Calculated properties

* Mo (space group #229), iodine in an interstitial position, lowest-energy site, I coordinated by 9 Mo, host Mo displaced off-lattice, I referenced to HI with H₂ as by-product: PBEsol on rescaled r2SCAN geometries (remark: not checked against measurements; the small cell strains the interstitial, raising its energy) solution energy without ZPE correction 10.38 eV, energy of dissolution (r2SCAN ZPVE included) 10.41 eV